Simulation summary

compound; space group; theory; result; measured
AsBiSnTe; R3m; r²SCAN+rVV10; "density ρ 7.43 g/cm3; energy above the lowest-energy combination of other phases 4 meV/atom; cohesion energy 3.05 eV per atom; density of states at the Fermi energy 0.04 per eV per atom"; -
KPbF3; R3c; r²SCAN; "density ρ 5.24 g/cm3; energy above the lowest-energy combination of other phases 7 meV/atom; cohesion energy 3.96 eV per atom"; -
niobium beryllium hydride (NbBe2H9); P1; r²SCAN; "density ρ 2.03 g/cm3; energy above the lowest-energy combination of other phases 68 meV/atom; cohesion energy 2.97 eV per atom"; -
Ba3Sb2 (tribarium diantimonide); P-3m1; GGA-PBE; "density ρ 4.84 g/cm3; cohesion energy 3.25 eV per atom"; -
Cs3NiO4; P-1; r²SCAN+U; "density ρ 4.83 g/cm3; energy above the lowest-energy combination of other phases 35 meV/atom; density of states at the Fermi energy 0.32 per eV per atom"; -
wurtz-stannite Ag2HgGeS4; Pmn21; r²SCAN+rVV10; "density ρ 5.64 g/cm3; energy above the lowest-energy combination of other phases -4 meV/atom; cohesion energy 3.21 eV per atom"; Ag2HgGeS4 (orthorhombic): density 5.629 g/cm³ (calculated from X-ray cell)
titanium iron antimonide (Ti2Fe3Sb2); R3m; r²SCAN; "density ρ 7.89 g/cm3; energy above the lowest-energy combination of other phases 101 meV/atom; cohesion energy 4.29 eV per atom; density of states at the Fermi energy 0.20 per eV per atom"; -
cesium nickel fluoride (CsNiF4); I41/a; r²SCAN+U; "density ρ 3.62 g/cm3; energy above the lowest-energy combination of other phases 152 meV/atom"; -
lead thorium oxide (Pb2Th3O8); I4/mmm; r²SCAN; "density ρ 9.49 g/cm3; energy above the lowest-energy combination of other phases 18 meV/atom; cohesion energy 6.82 eV per atom"; -
intermetallic NdMg4Pt3In; Amm2; r²SCAN; "density ρ 8.61 g/cm3; energy above the lowest-energy combination of other phases 77 meV/atom; density of states at the Fermi energy 0.41 per eV per atom"; -
intermetallic Sr3Zn5Al; P-62m; r²SCAN; "density ρ 4.48 g/cm3; energy above the lowest-energy combination of other phases 17 meV/atom; cohesion energy 2.06 eV per atom; density of states at the Fermi energy 0.57 per eV per atom"; -
rubidium gold selenide (RbAuSe2); P4/mbm; r²SCAN+rVV10; "density ρ 6.32 g/cm3; energy above the lowest-energy combination of other phases -52 meV/atom; cohesion energy 3.18 eV per atom"; -
BBeLiO3; P21; r²SCAN; "density ρ 2.91 g/cm3; cohesion energy 6.05 eV per atom"; -
ZrI3 (zirconium triiodide); Cmcm; r²SCAN+D4; "density ρ 5.04 g/cm3; energy above the lowest-energy combination of other phases 35 meV/atom"; ZrI3 (phase not stated): density 5.18 g/cm³
Rb5GdS4; Pmmn; GGA-PBE; "density ρ 2.89 g/cm3; energy above the lowest-energy combination of other phases 29 meV/atom; cohesion energy 3.31 eV per atom"; -
Cs3Mo2F9; R3m; r²SCAN+U; "density ρ 4.51 g/cm3; energy above the lowest-energy combination of other phases 31 meV/atom"; -
MgOs2O6; P21/c; r²SCAN; "density ρ 8.60 g/cm3; energy above the lowest-energy combination of other phases 54 meV/atom; cohesion energy 5.41 eV per atom; density of states at the Fermi energy 0.27 per eV per atom"; -
manganese chromium fluoride (MnCrF4); I41md; r²SCAN+U; "density ρ 3.78 g/cm3; energy above the lowest-energy combination of other phases 44 meV/atom"; -
pyroxmangite (MnSiO3); P-1; r²SCAN+U; "density ρ 3.75 g/cm3; energy above the lowest-energy combination of other phases -5 meV/atom"; MnSiO3 (rhodonite, P-1): density 3.57 g/cm³ (natural mineral, may contain Ca)
palladium platinum boride (PdPt2B2); P63/mmc; r²SCAN; "density ρ 13.97 g/cm3; cohesion energy 5.78 eV per atom; density of states at the Fermi energy 0.21 per eV per atom"; -
K3NaFeCl6; C2; r²SCAN+U+rVV10; "density ρ 1.80 g/cm3; energy above the lowest-energy combination of other phases 174 meV/atom"; K3NaFeCl6 (rinneite, R-3c): density 2.35 g/cm³ (specific gravity)
manganese aluminum nitride (Mn3AlN); Pm-3m; r²SCAN; "density ρ 5.62 g/cm3; cohesion energy 4.03 eV per atom; density of states at the Fermi energy 0.23 per eV per atom"; -
LaMnCuGe2; P4/nmm; r²SCAN; "density ρ 7.06 g/cm3; energy above the lowest-energy combination of other phases 9 meV/atom; cohesion energy 4.38 eV per atom; density of states at the Fermi energy 0.42 per eV per atom"; -
magnesium indium oxide (Mg3In2O6); C2/m; r²SCAN; "density ρ 5.32 g/cm3; energy above the lowest-energy combination of other phases 90 meV/atom; cohesion energy 4.82 eV per atom"; -